First-principles data

| Formula | Symmetry | Theory | Remark | Enthalpy of mixing ΔH_mix from the I-42m end members Hf2ZrTiO8 and Nb2ZrTiO8 [meV atom⁻¹] |
|---|---|---|---|---|
| HfNbZrTiO8 | I-4 | MACE-MPA-0 (machine-learned potential) | doubtful: the cell and its end members may not have kept one structure | -29.62 |